DFT results

Q: What does r2SCAN+SOC give for NaICl$_{2}$ [P6$_{3}$/mmc]?
A: The enthalpy of formation is -1.19 eV/atom.

Q: What does DFT (r2SCAN) give for Sc$_{2}$In$_{2}$YN$_{5}$ [R$\bar{3}$m]?
A: The enthalpy of formation is -1.21 eV/atom.

Task: estimate the DFT (r2SCAN) result for Mg2NiAg3 [R-3m].
Answer: enthalpy of formation 0.01 eV/atom

Task: estimate the optB88-vdW result for HfZrSnC [P$\bar{6}$m2].
Answer: enthalpy of formation -0.85 eV/atom

Q: What does rMS-RPBEl give for Ti$_{2}$S$_{2}$SeTe [P3m1] (remark: doubtful: it includes the strain energy of another functional's geometry)?
A: The enthalpy of formation is -1.08 eV/atom.

Q: What does r2SCAN+rVV10 give for ZrTi$_{2}$N$_{3}$ [P4/mmm]?
A: The enthalpy of formation is -1.96 eV/atom.

Q: What does vdW-DF-cx give for MgLa$_{3}$Y$_{2}$ [P4/mmm] (remark: doubtful: it includes the strain energy of another functional's geometry)?
A: The enthalpy of formation is 0.00 eV/atom.

Q: What does DFT (r2SCAN) give for Ca$_{4}$PAsBr$_{2}$ [P2/m]?
A: The enthalpy of formation is -1.85 eV/atom.

Task: estimate the DFT (r2SCAN) result for Mg$_{2}$Cd$_{4}$S$_{5}$Se [Pmm2].
Answer: enthalpy of formation -1.02 eV/atom

Q: What does DFT (LDA) give for TaPt [Cmcm]?
A: The enthalpy of formation is -0.57 eV/atom.

Task: estimate the hybrid DFT (HSE06) result for TiZr$_{5}$N$_{6}$ [P4/mmm].
Answer: enthalpy of formation -1.81 eV/atom

Task: estimate the AM05 result for Sc$_{2}$AgIn [Fm$\bar{3}$m].
Answer: enthalpy of formation -0.40 eV/atom

Task: estimate the SevenNet-l3i5 (machine-learned potential) result for TiAu$_{2}$Ga [P6$_{3}$/mmc].
Answer: enthalpy of formation -0.34 eV/atom

Task: estimate the DFT (LDA) result for Sn$_{3}$Si$_{5}$ [I$\bar{4}$2m] (remark: doubtful: it includes the strain energy of another functional's geometry).
Answer: enthalpy of formation 0.12 eV/atom

Task: estimate the RPA@r2SCAN result for PdCo2InSb [P3m1] (remark: doubtful: it includes the strain energy of another functional's geometry).
Answer: enthalpy of formation -0.06 eV/atom

Task: estimate the BEEF-vdW result for PdRhIn$_{2}$ [Fm$\bar{3}$m].
Answer: enthalpy of formation -0.42 eV/atom

Q: What does hybrid DFT (HSE06) give for CuSbS [Pnma]?
A: The enthalpy of formation is -0.24 eV/atom.

Task: estimate the DFT (r2SCAN) result for CaZnSbH [R-3m].
Answer: enthalpy of formation -0.64 eV/atom

Q: What does DFT-PBEsol give for Mg3Al2O6 [R3m]?
A: The enthalpy of formation is -2.78 eV/atom.

Task: estimate the mBEEF result for Mg2ZrLi [P4/mmm].
Answer: enthalpy of formation 0.01 eV/atom

Task: estimate the DFT (r2SCAN) result for YGa$_{2}$Si$_{2}$ [P$\bar{3}$m1].
Answer: enthalpy of formation -0.35 eV/atom

Q: What does SevenNet-0 (machine-learned potential) give for VIrMn [P63/mmc]?
A: The enthalpy of formation is -0.30 eV/atom.

Task: estimate the DFT (LDA) result for Mg$_{2}$C$_{3}$ [C2/m] (remark: doubtful: it includes the strain energy of another functional's geometry).
Answer: enthalpy of formation 0.19 eV/atom
In experiments on Mg2C3 (Pnnm), the formation enthalpy is 79.5 kJ/mol (298 K).

Task: estimate the DFT (r2SCAN) result for NaAgZnSiTe$_{4}$ [I$\bar{4}$].
Answer: enthalpy of formation -0.42 eV/atom

Task: estimate the DFT-PBEsol result for vacancy-ordered double perovskite Cs$_{2}$HfBr$_{6}$ [Fm$\bar{3}$m].
Answer: enthalpy of formation -1.84 eV/atom
Measurements on it find a formation enthalpy of -1793 kJ/mol (298 K).

Q: What does r2SCAN+D3(BJ) give for GeSi$_{5}$C$_{6}$ [P$\bar{4}$m2]?
A: The enthalpy of formation is -0.26 eV/atom.

Q: What does PET-OMAD-S (machine-learned potential) give for SnSi$_{9}$ [Imm2]?
A: The enthalpy of formation is 0.05 eV/atom.

Q: What does RPA@r2SCAN give for Ni2B [C2/m]?
A: The enthalpy of formation is -0.19 eV/atom.
When Ni2B (tetragonal, I4/mcm) is measured, the formation enthalpy is -63.8 kJ/mol (298 K).

Task: estimate the DFT (r2SCAN) result for TiCoAgCu [P4mm].
Answer: enthalpy of formation 0.04 eV/atom

Task: estimate the SevenNet-l3i5 (machine-learned potential) result for Ba$_{3}$GeO$_{5}$ [P$\bar{4}$3m].
Answer: enthalpy of formation -2.45 eV/atom

Task: estimate the rev-vdW-DF2 result for Mo$_{4}$SiCN$_{2}$ [Pmm2] (remark: doubtful: it includes the strain energy of another functional's geometry).
Answer: enthalpy of formation -0.22 eV/atom

Task: estimate the DFT-PBEsol result for SrPbS$_{2}$ [P4/mmm].
Answer: enthalpy of formation -1.40 eV/atom